Simulation summary

| Compound | Space group | System | Theory | Remark | Result |
|---|---|---|---|---|---|
| α-Al₂O₃ | - | Mg incorporated on the Al sublattice neighboring Zr incorporated on the Al sublattice (MgAl–ZrAl), charge +1, spin 1/2, about C1 symmetry, nucleus: Zr with 6 O at 1.98 to 2.18 Å, part of the defect, 4.33 Å from the atom with the most spin | DD-PBE0 on HSE06 geometries | - | CQ(⁹¹Zr) -36.7 MHz; site spin magnetisation (Voronoi-cell integration) 0.000 electrons |
| ZrSiO₄ | I4₁/amd | F incorporated on the O sublattice neighboring La incorporated on the Zr sublattice (FO–LaZr), charge +1, spin 1/2, about C1 symmetry, nucleus: Zr with 8 O at 2.05 to 2.31 Å, 2.11 Å from the atom with the most spin | PBEsol on HSE06 geometries | the defect's images may have set the spin's place | CQ(⁹¹Zr) -26.8 MHz; site spin magnetisation (Voronoi-cell integration) -0.009 electrons |
| monoclinic HfO₂ | P2₁/c | W incorporated on the Hf sublattice neighboring Zr incorporated on the Hf sublattice (WHf–ZrHf), charge 0, spin 1, about C1 symmetry, nucleus: Zr with 7 O at 2.04 to 2.27 Å, part of the defect, 3.91 Å from the atom with the most spin | DD-PBE0 on HSE06 geometries | not checked against measurements | CQ(⁹¹Zr) -26.5 MHz |
| HfZrO4 | Pc | Sb on Hf's site, polar orthorhombic phase, Hf and Zr in alternate (001) planes, charge 0, spin 1/2, about C1 symmetry, nucleus: Zr with 7 O at 2.05 to 2.31 Å, 3.6 Å from the atom with the most spin | DD-PBE0 on HSE06 geometries | this charge is never the stable one | CQ(⁹¹Zr) -22.0 MHz; site spin magnetisation (Voronoi-cell integration) 0.006 electrons |
| baddeleyite (ZrO₂) | - | Mg incorporated on the Zr sublattice neighboring Y incorporated on the Zr sublattice (MgZr–YZr), charge 0, spin 1/2, about C1 symmetry, nucleus: Zr with 7 O at 2.06 to 2.32 Å, 2.32 Å from the atom with the most spin | PBEsol on HSE06 geometries | the sign means little, as η is near 1 | CQ(⁹¹Zr) -34.6 MHz |
| 2H-AlN | - | Si incorporated on the Al sublattice neighboring Zr incorporated on the Al sublattice (SiAl–ZrAl), charge 0, spin 1, about C1 symmetry, nucleus: Zr with 5 N at 2.12 to 2.67 Å, part of the defect and with the most spin | DD-PBE0 on HSE06 geometries | not checked against measurements | CQ(⁹¹Zr) 15.7 MHz |
| quartz (SiO₂) | P3₂21 | Al incorporated on the Si sublattice neighboring Zr incorporated on the Si sublattice (AlSi–ZrSi), charge 0, spin 1/2, about C1 symmetry, nucleus: Zr with 4 O at 1.90 to 2.03 Å, part of the defect, 2.03 Å from the atom with the most spin | DD-PBE0 on HSE06 geometries | HSE06, which gave the structure, may spread the hole too far | CQ(⁹¹Zr) -19.3 MHz; site spin magnetisation (Voronoi-cell integration) -0.004 electrons |
| cubic Y₂O₃ | - | F incorporated on the O sublattice neighboring Zr incorporated on the Y sublattice (FO–ZrY), charge +1, spin 1/2, on the Y site with 6 O at a mean 2.28 Å, about C1 symmetry, nucleus: Zr with 5 O at 2.06 to 2.25 Å, part of the defect and with the most spin | HSE06 | not checked against measurements | CQ(⁹¹Zr) -82.1 MHz; quadrupole asymmetry parameter 0.16 |